Calculated properties

With optB86b-vdW, we obtain for Pt3S3Se5V [P3m1, trigonal] a magnetic moment per atom of 0.10 μB/atom.
With MACE-MPA-0 (machine-learned potential), we obtain for CoRu3TaTi3 [P4mm, tetragonal] (remark: without LO-TO splitting) an ω_max(Γ) of 326 cm-1.
With DFT (PBEsol), we obtain for CoIn5Y [P4/mmm, tetragonal] (ε_[001] = +2.4%, uniaxial) a density of states within about 0.2 eV of the Fermi energy of 0.366 states/eV per atom, a strain energy Es of 4.076 meV/atom and a σ (uniaxial, tension positive) of 2.504 GPa.
Calculations on B3N5Sb2 [I-4m2, tetragonal] with MACE-MPA-0 (machine-learned potential) yield a V/N of 9.7 A^3/atom.
Calculations on Ag3Pt [Pm-3m, cubic] with TPSS yield a computed energy gap of 0.00 eV.
Calculations on Hf3N6W [Cmc2_1, orthorhombic] with PET-OMAD-S (machine-learned potential) yield a K0 of 194 GPa.
Calculations on Ag3Nb [P4/nmm, tetragonal] with DFT (PBEsol) yield an E_form of 0.05 eV atom⁻¹.
Calculations on IrRu7W2 [P3m1, trigonal] with DFT (PBEsol) yield a lowest optical phonon frequency at Γ (imaginary shown as negative) of 47.15 cm-1.
Calculations on Sn4N5 [C2/m] with hybrid DFT (HSE06) yield an E_form of 0.55 eV atom⁻¹.
Calculations on MoO5Sr2 [I4mm, tetragonal] with G0W0+BSE yield an exciton binding energy (lowest direct state) of 2.136 eV, an excitation energy of the lowest-lying bright excitonic state of 3.427 eV and a refractive index at λ = 589 nm from the Bethe–Salpeter equation of 1.856.
Calculations on Co2LiSi [Fm-3m, cubic] with DFT (r2SCAN) yield an E_form of -0.31 eV atom⁻¹.
With DFT (LDA), we obtain for CsRbPdGe2 [P-6m2] an E_form of -0.03 eV atom⁻¹.